Formula	Symmetry	System	Functional	Work function [eV]
CoMnSb4 (110)	P2/m	thickness t = 11.4 Å	GGA-PBEsol	4.5
ordered W0.75Mo0.25 (010)	Cmmm	thickness t = 6.7 Å	GGA-PBE	4.8
NbCoPb	F-43m	(110) surface, 6.3 Å film	DFT-LDA	4.6
Bi	-	(11-20) thin film, approx. thickness 9 Å, Sn instead of the outermost Bi	GGA-PBEsol	4.3
TiNbO4	I-4m2	(100) surface, 7.8 Å film	GGA-PBEsol	3.8
Hf3S4Se2	-	substitutional phosphorus on the sulfur site (site 1 of 2) in a sheet, 1-in-12 replacement	GGA-PBE	6.1
SrCo2P2	I4/mmm	(101) surface, 3.5 Å film	GGA-PBEsol	4.6
LaAu2Sn	Fm-3m	(110) surface, 5.1 Å film	GGA-PBE	3.6
IrRhO4 (010)	Cmmm	thickness t = 9.7 Å	PW91	6.3
VTiSi2 (010)	Cmmm	thickness t = 8.4 Å	GGA-PBE	3.9
LaAsTe (010)	Pnma	thickness t = 6.2 Å	r²SCAN	4.1
half-Heusler NiHfSi (110)	-	thickness t = 6.1 Å	GGA-PBEsol	4.2